[PBEsol ΔSCF on r²SCAN+rVV10 geometries] dehydrated a-SiO₂ surface carrying free OH groups (1.4 per nm²) alongside strained, exposed Si atoms, C atom (in C4F6; bonded to 2 C and F) of reacted hexafluorobutadiene (inserted into a surface Si-O bond), adsorbed at a surface density of 0.69 × 10¹⁴ per cm² (remark: not checked against measurements; one small patch, and a learned potential made the glass; the surface is metastable, as it has a lower form; other products may be lower): core-level C 1s binding-energy shift (relative to C bonded to 2 C and F in gaseous C4F6) = -0.79 eV
[r²SCAN ΔSCF on r²SCAN+rVV10 geometries] Mo(110) surface with a 1/2 ML (2×1) oxygen overlayer in threefold sites, C atom (bonded to H, 2 C and Mg; C-C 1.41 to 1.42 Å, C-Mg 2.48 Å; one of 5 alike) of intact adsorbed MgCp2, adsorbed at a surface density of 0.89 × 10¹⁴ per cm² (remark: not checked against measurements; partly dissociated, with a bond stretched by over 18%): core-level C 1s binding-energy shift (relative to C bonded to H, 2 C and Mg in gaseous MgCp2, after adding the adsorbate-free surface's work function) = -1.12 eV, initial-state part of the C 1s shift (relative to C bonded to H, 2 C and Mg in gaseous MgCp2, after adding the adsorbate-free surface's work function) = 0.77 eV, final-state (screening) part of the C 1s shift (relative to C bonded to H, 2 C and Mg in gaseous MgCp2, after adding the adsorbate-free surface's work function) = -1.89 eV
[r²SCAN ΔSCF on r²SCAN+rVV10 geometries] Si(100)-(2×1), with one F on each dimer atom, C atom (in C2H4O2; bonded to 2 O and C, and to Si of the surface) of reacted acetic acid (inserted into a surface Si-Si bond), coverage 0.85 per nm² (remark: not checked against measurements; other products may be lower): BE(C 1s) − BE(C 1s, C bonded to 2 O and C in AcOH gas) = -1.83 eV, initial-state contribution to the C 1s core-level shift relative to C bonded to 2 O and C in gas-phase AcOH = 1.17 eV, final-state contribution to the C 1s core-level shift relative to C bonded to 2 O and C in gas-phase AcOH = -3.00 eV
[RPBE ΔSCF on r²SCAN+rVV10 geometries] bare Ru(0001) surface, C atom (bonded to 2 H and 2 C; one of 2 alike) of intact adsorbed BuSH, adsorbed at a surface density of 0.99 × 10¹⁴ per cm² (remark: not checked against measurements; at best metastable, as a reacted form is lower; the hole is probably overscreened in this small cell): core-level C 1s binding-energy shift (relative to C bonded to 2 H and 2 C in gaseous BuSH, 1.52 and 1.53 Å from its heavy neighbours, after adding the adsorbate-free surface's work function) = -0.83 eV
[PBEsol ΔSCF on r²SCAN+rVV10 geometries] bare (110) face of RuAl, C atom (in C2H6N; bonded to 3 H and N) of reacted Sn(NMe2)4 (split into C6H18N3Sn (on Al and Ru) and C2H6N (on Al and Ru)), adsorbed at a surface density of 1.00 × 10¹⁴ per cm² (remark: not checked against measurements; other products may be lower): C 1s binding energy shift with respect to C bound to 3 H and one N in gas-phase TDMASn after adding the work function of the adsorbate-free surface = -1.06 eV
[HSE06 ΔSCF] SiO2 on the polar faces of 4H-SiC (model 3), C atom (bonded to 4 Si at 1.82 to 1.87 Å; 2.6 Å from the defect's centre; 1.5 Å into the 4H-SiC from the interface at the Si face (0001) of 4H-SiC) at a C dangling bond (backed by three Si, a C adatom on the hollow site) (charge 0; spin moment 1 μB; 0.4 Å into the amorphous SiO2 from the interface at the Si face (0001) of 4H-SiC) in a stack (remark: atoms' shifts narrowly missed their lab check; one small model of the interface; the mean of any spin-split line): C 1s CLS vs. the same atom with the defect absent = 0.05 eV
[HSE06 ΔSCF on r²SCAN+rVV10 geometries] bare α-Al2O3(0001), C atom (bonded to H, 2 C and Ru; one of 8 alike) of intact adsorbed Ru(EtCp)2, coverage 0.73 per nm² (remark: not checked against measurements): core-level C 1s binding-energy shift (relative to C bonded to H, 2 C and Ru in gaseous Ru(EtCp)2, 1.43, 1.43 and 2.18 Å from its heavy neighbours) = 0.27 eV
[RPBE ΔSCF on r²SCAN+rVV10 geometries] bare Ir(111) surface, C atom (in CH3; bonded to 3 H, and to Ir of the surface) of reacted AlHMe2 (split into CH3Al (on Ir), H (on Ir) and CH3 (on Ir)), adsorbed at a surface density of 0.98 × 10¹⁴ per cm² (remark: not checked against measurements; other products may be lower): core-level C 1s binding-energy shift (relative to C bonded to 3 H and Al in gaseous AlHMe2, after adding the adsorbate-free surface's work function) = -1.49 eV
[PBEsol ΔSCF on r²SCAN+rVV10 geometries] hydroxylated monoclinic HfO₂(1̄11) surface (2.3 terminal OH/nm², 2.3 bridging OH/nm²), C atom (bonded to 3 H, N and Hf) of intact adsorbed Hf(NEtMe)4, adsorbed at a surface density of 0.76 × 10¹⁴ per cm² (remark: not checked against measurements): C 1s CLS (reference: C bound to 3 H and 1 N in gas-phase TEMAHf) = -0.95 eV
[RPBE ΔSCF on r²SCAN+rVV10 geometries] bare CoSi2(111), ending in a Si-Co-Si trilayer, C atom (in C4H12NSi; bonded to 2 H, N and C; one of 2 alike) of reacted SiH3(NEt2) (split into C4H12NSi (on Co and Si) and H (on Co and Si)), coverage 0.91 per nm² (remark: not checked against measurements; other products may be lower): core-level C 1s binding-energy shift (relative to C bonded to 2 H, N and C in gaseous SiH3(NEt2), after adding the adsorbate-free surface's work function) = -0.65 eV
[PBEsol ΔSCF on r²SCAN+rVV10 geometries] AlN (101̄0) face with all top aluminum sites singly occupied by NH₂ and all top nitrogen sites singly occupied by hydrogen, C atom (in C4H10AlO; bonded to 3 H and Al) of the adsorbed product of the step N-H* + AlMe2(OiPr) → N-AlMe(OiPr)* + CH4, adsorbed at a surface density of 1.08 × 10¹⁴ per cm² (remark: not checked against measurements; the product may have lower forms): shift in C 1s binding energy from that of C bonded to 3 H and Al in dimethylaluminum isopropoxide (DMAI) vapor = -1.75 eV
[HSE06 ΔSCF on r²SCAN+rVV10 geometries] (0001) face of beta-Si₃N₄ bearing 6.0 NH₂ and 6.0 NH species per square nanometre, C atom (in C5H5Ru; bonded to H, 2 C and Ru; one of 5 alike) of the adsorbed product of the step N-H* + RuCp2 → N-Ru(C5H5)* + CpH, adsorbed at a surface density of 0.67 × 10¹⁴ per cm² (remark: not checked against measurements; the product may have lower forms): core-level C 1s binding-energy shift (relative to C bonded to H, 2 C and Ru in gaseous RuCp2) = -1.09 eV
[RPBE ΔSCF on r²SCAN+rVV10 geometries] bare Al(111), C atom (in C2H5; bonded to 3 H and C) of reacted ZnEt2 (split into C2H5Zn (on Al) and C2H5 (on Al)), coverage 0.91 per nm² (remark: not checked against measurements; other products may be lower): C 1s CLS (reference: C bonded to 3 H and C in gas-phase Et2Zn, work function φ of the adsorbate-free surface added) = -1.95 eV
[HSE06 ΔSCF on r²SCAN+rVV10 geometries] hydroxylated anatase TiO2(001), with 4.7 terminal OH per nm², C atom (in C11H24HfN3; bonded to 3 H and N; one of 6 alike) of reacted HfCp(NMe2)3 (turned into C11H24HfN3 (with H from the slab, on O)), coverage 0.78 per nm² (remark: not checked against measurements; the real surface's full reconstruction is left out; other products may be lower): BE(C 1s) − BE(C 1s of C bound to 3 H and one N in gas-phase HfCp(NMe2)3) = -0.02 eV
[RPBE ΔSCF on r²SCAN+rVV10 geometries] bare Cu(111) surface, C atom (bonded to H, O and C) of intact adsorbed benzaldehyde, adsorbed at a surface density of 1.14 × 10¹⁴ per cm² (remark: not checked against measurements): core-level C 1s binding-energy shift (relative to C bonded to H, O and C in gaseous benzaldehyde, after adding the adsorbate-free surface's work function) = -3.04 eV